[r2SCAN ΔSCF on r2SCAN+rVV10 geometries] (101) face of alpha-cristobalite SiO₂ carrying 4.9 hydroxyls per square nanometre as single silanols, O atom (in Cl3H2MoO2; bonded to H and Mo; donating an H bond to O; one of 2 alike) of the adsorbed product of the step O-MoOCl3* + H2O → O-MoCl3(OH)2* (earlier: MoOCl4 binds at O-H and loses Cl as HCl), 0.61 nm⁻² coverage (remark: its lab check passed, but had no case like this; the product may have lower forms): E_B(O 1s) (adsorbate-free surface E_vac = 0, calibrated to one experimental line) = 537.88 eV, XPS chemical shift of O 1s from the substrate component = -0.09 eV, initial-state term of ΔE_B(O 1s) relative to the substrate line = 1.31 eV, final-state term of ΔE_B(O 1s) relative to the substrate peak = -1.40 eV